| Crystal | Case | Method | Remark | (+1/0) charge transition level above the a-InGa₃Zn₂O₈ VBM [eV] |
|---|---|---|---|---|
| an O vacancy near the interface of amorphous Al2O3 on amorphous InGa3Zn2O8 | 0.3 Å into the amorphous InGa3Zn2O8 from interface 1 | TASK | one site in one model; a metastable level in HSE06; the same calculation in HSE06 missed its lab check | 1.34 |
| an O vacancy with added 2 H near the interface of amorphous HfO2 on amorphous InGa3Zn2O8 | 2.5 Å into the amorphous InGa3Zn2O8 from interface 1 | TASK | one site in one model; a metastable level in HSE06; the glass itself may hold the carrier; the same calculation in HSE06 missed its lab check | 2.20 |